{"formula": "ZrHfSr2O6", "sg": "Amm2", "case": "8 GPa", "xc": "PBE", "average volume per atom [Å³ per atom]": 14}
{"formula": "Al3InO6", "sg": "R3", "case": "biaxially strained by -0.75% in the (10-10) plane", "xc": "PBEsol", "average volume per atom [Å³ per atom]": 9}